Simulation summary

Ru2MgGe2 in I4/mmm; MACE-MPA-0 (machine-learned potential); C11 148.9 GPa; C12 103.7 GPa; C13 90.28 GPa; C33 157.8 GPa; C44 -1.64 GPa
GaPdLaN in P4/nmm; PET-OMAD-S (machine-learned potential); C11 110.8 GPa; C12 128.6 GPa; C13 105.2 GPa; C33 229.7 GPa; C44 35.14 GPa
Ga3WTi4 in P4/mmm; PET-OMat-S (machine-learned potential); C11 134.1 GPa; C12 155.3 GPa; C13 100.7 GPa; C33 170.2 GPa; C44 59.71 GPa
PtCuIr2 in Fm-3m; DFT (LDA) (remark: doubtful: the cell is unstable against strain in DFT); C11 169.1 GPa; C12 379.6 GPa; C44 116.5 GPa
Zn3CaSe3Te in R3m; DFT (PBEsol) (remark: doubtful: the cell is unstable against strain in DFT); C11 56.87 GPa; C12 53.26 GPa; C13 31.65 GPa; C33 97.32 GPa; C44 -112.2 GPa
AlRhZrBa in F-43m; PET-OMat-S (machine-learned potential) (remark: doubtful: the cell is unstable against strain in DFT); C11 88.43 GPa; C12 61.79 GPa; C44 -31.63 GPa
SrCd2Br6 in P-62m; vdW-DF3-opt1 (remark: doubtful: the cell is unstable against strain in DFT); C11 -42.26 GPa; C12 133.8 GPa; C13 24.97 GPa; C33 41.53 GPa; C44 12.98 GPa
LaCa2Si6 in P6/mmm; PET-OMat-S (machine-learned potential); C11 78.36 GPa; C12 85.01 GPa; C13 33.47 GPa; C33 65.92 GPa; C44 37.61 GPa
YScCu2O2S2 in P4mm; DFT (PBEsol) (remark: doubtful: the cell is unstable against strain in DFT); C11 213.1 GPa; C12 64.90 GPa; C13 67.58 GPa; C33 135.7 GPa; C44 -21.59 GPa
Cu2BiLaO2Te2 in P4mm; DFT (PBEsol); C11 142.9 GPa; C12 48.31 GPa; C13 53.75 GPa; C33 87.65 GPa; C44 -6.63 GPa
SnTiHf in I4mm; PET-OMat-S (machine-learned potential); C11 128.4 GPa; C12 131.4 GPa; C13 78.02 GPa; C33 178.3 GPa; C44 82.86 GPa
Ca4SSe2Te in P-4m2; PET-OMAD-S (machine-learned potential) (remark: doubtful: the cell is unstable against strain in DFT); C11 30.86 GPa; C12 83.78 GPa; C13 23.48 GPa; C33 19.38 GPa; C44 0.21 GPa